Computed values

Within r2SCAN, Ba2Zn4InGa3 in P-4m2 is found to have a mean Bader charge (Ba) of 1.21 e, a mean Bader charge (Zn) of -0.24 e, a mean Bader charge (In) of -0.15 e and a mean Bader charge (Ga) of -0.43 e. Cu₅Zn₂Ge in I4/mmm, no. 139 was studied in r2SCAN, where its interband ε2 (0.5 eV) equals 56, its interband ε2 (0.75 eV) equals 29, its interband ε2 (1 eV) equals 22, its interband ε2 (1.25 eV) equals 19, its interband ε2 (1.5 eV) equals 13 and its interband ε2 (2 eV) equals 12. NbHS₂ in R3m, no. 160 was studied in HSE06, where its theoretical least direct gap equals 2.75 eV and its theoretical band gap with spin-orbit coupling equals 2.36 eV. Within r2SCAN, Ca2Rh5Si4 in Fmmm is found to have a field gradient Vzz (Ca) of 1.67 ×10²¹ V/m², a field gradient's asymmetry (Ca) of 0.73, a quadrupole coupling size (Ca) of 1.64 MHz, a highest NQR line (Ca) of 0.333 MHz, a field gradient Vzz (Si) of -4.46 ×10²¹ V/m² and a field gradient's asymmetry (Si) of 0.81.